## Hf(cyclo[CCHCHCHCH])Cl3 adsorbed on Hf/N-terminated HfN(100)
optB88-vdW//rev-vdW-DF2 results
remark: the same calculation in rev-vdW-DF2 missed its lab check
formation energy referenced to solid Hf and gas-phase CH₄, HCl and H₂: -3.90 eV

## amorphous InGaZnO₄ (a-InGaZnO₄), O atom (of a hydroxyl; neighbours In at 2.15 Å (which has 6 O), In at 2.25 Å (6 O), In at 2.51 Å (6 O); H at 0.991 Å; 0.99 Å from the defect) at interstitial H (charge +1; as a hydroxyl; nearest metals In at 2.5 Å, In at 2.7 Å, Ga at 2.7 Å, Ga at 2.9 Å and In at 3.1 Å)
HSE06 on r2SCAN geometries results
remark: such values missed their lab check; a learned potential made the glass
electric quadrupole coupling constant C_Q of the O-17 nucleus: -4.69 MHz
quadrupole asymmetry parameter η: 0.60

## amorphous ternary oxide containing gallium and zinc in a mole ratio of 2 to 1, Ga atom (bonded to 5 O at 1.87 to 2.18 Å), defect-free, quenched sample 2
r²SCAN results
remark: such values missed their lab check; a learned potential made the glass; the sign means little, as η is near 1
nuclear quadrupole coupling constant C_Q of ⁷¹Ga: 13.7 MHz
quadrupole asymmetry parameter η: 0.94

## an isolated pair of neutral Be and Pd atoms, lowest electronic state found, the interaction energy over the bare nuclei's repulsion
scalar-relativistic r2SCAN results
remark: not checked against measurements
V(r)/[Z₁Z₂e²/(4πε₀r)] at a separation of 0.9 Å: 0.0164
V(r)/[Z₁Z₂e²/(4πε₀r)] at a separation of 1 Å: 0.0105
V(r)/[Z₁Z₂e²/(4πε₀r)] at a separation of 1.1 Å: 0.00649
V(r)/[Z₁Z₂e²/(4πε₀r)] at a separation of 1.2 Å: 0.00373
V(r)/[Z₁Z₂e²/(4πε₀r)] at a separation of 1.3 Å: 0.00181
V(r)/[Z₁Z₂e²/(4πε₀r)] at a separation of 1.4 Å: 0.000460

## CH₃CHCH₂ on the Mo/Si-terminated (110) surface of tetragonal MoSi₂
r2SCAN+rVV10//rev-vdW-DF2 results
remark: the same calculation in rev-vdW-DF2 missed its lab check on binding energies
ΔG of adsorption at 200 °C and a pressure of 10 Pa, harmonic adsorbate model: -0.07 eV
ΔG of adsorption at 300 °C and a pressure of 10 Pa, harmonic adsorbate model: 0.22 eV
ΔG of adsorption at 400 °C and a pressure of 10 Pa, harmonic adsorbate model: 0.50 eV

## HfO2 (Pca21), vacancy of Hf, in its lowest form at each charge
DD-r2SCAN results
remark: a doubtful state; not checked against measurements
minimum eigenvalue of the elastic dipole tensor P(q = -4), electron chemical potential at the VBM (positive for a defect that expands the host): 8.2 eV
P2 (principal elastic dipole components ordered P1 ≤ P2 ≤ P3, positive = expansive), q = -4, EF = E_VBM: 20.0 eV
maximum eigenvalue of the elastic dipole tensor Pij for q = -4 and EF = E_VBM (positive = expansive): 21.1 eV

## gas-phase reaction WF6 + SiH(OSiH3)3 → WHF5 + SiF(OSiH3)3, second reactant: a molecular model of a hydride; surface modeled: silica
ωB97X-D3(BJ) results
ΔS‡(298 K, 1 bar) relative to separated reactants on the singlet surface: -173.6 J/(mol K)
ZPE(TS) − ΣZPE(isolated reactants) for the singlet path: 5.5 kJ/mol

## an isolated pair of neutral Al and In atoms, lowest electronic state found, relative to the separate atoms
scalar-relativistic MP2 results
remark: not checked against measurements
interaction energy ΔE_int at 1.8 Å: 3.621 eV
interaction energy ΔE_int at 2 Å: 0.750 eV
interaction energy ΔE_int at 2.2 Å: -0.586 eV
interaction energy ΔE_int at 2.4 Å: -1.091 eV

## the aqueous cleavage of the Si-O bond of Si(OSiH3)2F-OSiH3 (a cluster model of SiO2) by HF2⁻, 3 further explicit waters, etchant at 1 mol/L, an alternative to the lowest path found, associative path
r2SCAN-D4/SMD//B3LYP-D4 results
remark: this method missed its lab check
Gibbs free energy barrier at 25 °C (largest rise from the reactants or any preceding minimum): 41.9 kJ/mol

## hydroxylated α-Al₂O₃(0001) surface with 15.3 bridging OH groups per nm², band of the bend of CH bonded to two C (mixed with the bend of CH bonded to two C and Hf; the 7th highest in wavenumber of 7 such; 2 modes per cell) at the reacting site after the step O-H* + Hf(MeCp)2Me(OMe) → O-Hf(MeCp)2(OMe)* + CH4, 1.4 nm² cell
r2SCAN+rVV10 results
remark: the product may have lower forms
contrib. of named motion to band: 26 %

## β-Si₃N₄(0001) (6.0 NH₂/nm², 6.0 NH/nm²), surface N atom (bonded to 2 H and Si, and to Hf of the adsorbate; donating an H bond to Cl, donating an H bond to N; level with the adsorbate-free surface's top heavy atom; one of 3 alike) beside the adsorbed product of the step N-HfCl3* + NH3 → N-HfCl2(NH2)* + HCl (earlier: HfCl4 binds at N-H and loses Cl as HCl), coverage 0.67 per nm²
r2SCAN on r2SCAN+rVV10 geometries results
remark: the product may have lower forms
atoms-in-molecules (AIM) charge on N in the ground state: -1.64 e
atoms-in-molecules (AIM) charge on N with the core vacancy present and its charge counted: -1.45 e
spread of the N 1s initial-state shifts across like atoms (highest minus lowest): 0.23 eV

## Si (silicon), interstitial Cr atom (Crᵢ), net spin 5 μB at charge +1 and 4 μB at charge 0
HSE results
remark: one charge would lose its carrier to a band; depends on the cell's size; such values missed their lab check
0 K emission peak width (FWHM) for capture of a VBM hole by the 0 charge state: 0.06 eV

## NiAl (nickel monoaluminide) (No. 221), in compression along [100], other stresses relaxed
r²SCAN results
stored elastic energy at 0.8% strain in compression: 0.3 meV atom⁻¹
stored elastic energy at 2% strain in compression: 1.9 meV atom⁻¹
stored elastic energy at 4% strain in compression: 8.3 meV atom⁻¹
stored elastic energy at 6% strain in compression: 20.3 meV atom⁻¹
stored elastic energy at 8% strain in compression: 39.3 meV atom⁻¹
stored elastic energy at 10% strain in compression: 67.2 meV atom⁻¹

## amorphous SiO2 with 4.1 OH per nm², band of the O-H stretch of hydrogen-bonded OH bonded to Si (the highest in wavenumber of 3 such; one mode per cell) at the reacting site before the step O-H* + O-Hf(C5H5)(NMe2)2* → (O)2Hf(C5H5)(NMe2)* + HNMe2 (earlier: HfCp(NMe2)3 binds at O-H and loses NMe2 as HNMe2), 1.5 nm² cell
GGA-PBEsol results
remark: one small patch, and a learned potential made the glass
⟨d⟩ of the stretching bonds: 0.995 Å

## the reaction POF3* → PF3* + O* on Ir(111) precovered with 2.9 PF3 per nm², 1.03 nm² cell
harmonic transition-state theory on r2SCAN+rVV10//rev-vdW-DF2 results
remark: the same calculation in rev-vdW-DF2 missed its lab check on clean surfaces' barriers
log10 of the rate constant of the forward reaction in s⁻¹ at 200 °C: 11.9
log10 of the rate constant of the forward reaction in s⁻¹ at 300 °C: 12.1
log10 of the rate constant of the forward reaction in s⁻¹ at 400 °C: 12.2
log10 of the reverse rate coefficient in s⁻¹ per surface site at 300 °C, for unit coverages of the reacting species: 5.7

## bare Ru(0001), reaction tBuCOOH → O2CtBu* + H* (by O-H scission; tBuCOOH = pivalic acid), 1.01 nm² cell
rev-vdW-DF2//r2SCAN+rVV10 results
remark: r2SCAN+rVV10 missed its lab check on barriers
surface reaction barrier starting from the adsorbed state: 0.39 eV
ΔETS (vs. separated reactants): -0.66 eV